Simulation summary

Crystal & Space group & System & Theory & Remark & Binding energy to the dislocation (positive = attractive) for a mid-gap Fermi level, charge state 0 at the core and -1 in the bulk [eV] & E_b to the dislocation (q = +1, E_b > 0 attractive) [eV] & E_b to the dislocation (q = 0, E_b > 0 attractive) [eV] & E_b to the dislocation (q = -2, E_b > 0 attractive) [eV] \\
\hline
C1 Si1 & F-43m, cubic & substitutional Mg on the Si site at the Si-core 90° Shockley partial, Burgers vector 1/6⟨112⟩, line along ⟨110⟩, glide plane (111), core structure: glide set, with the double-period reconstruction, one defect per 12.3 Å of line & HSE06 on r²SCAN geometries & the same calculation in r2SCAN missed its lab check in Si & 2.81 & 3.59 & 3.13 & 1.30 \\